Computed values

reaction Ru(PF3)5(g) + 5/3 O3(g) → Ru(s) + 5 POF3(g) | CCSD(T) with measured sublimation enthalpies | change in enthalpy on reaction, ΔH, at 298 K -15.67 eV
reaction Mo((CH3)3CN)2(N(CH3)2)2(g) + 12 HCOOH(g) → Mo(s) + 24 CO(g) + 27 H2(g) + 2 N2(g) | ωB97M-V with measured sublimation enthalpies (remark: this method missed its lab check) | change in enthalpy on reaction, ΔH, at 298 K 21.53 eV
reaction Rh(cod)Cp(g) + 1/2 CH3OH(g) → Rh(s) + cod(g) + CpH(g) + 1/2 HCHO(g), cod: 1,5-cyclooctadiene | ωB97M-V with measured sublimation enthalpies (remark: this method missed its lab check) | change in enthalpy on reaction, ΔH, at 298 K 0.30 eV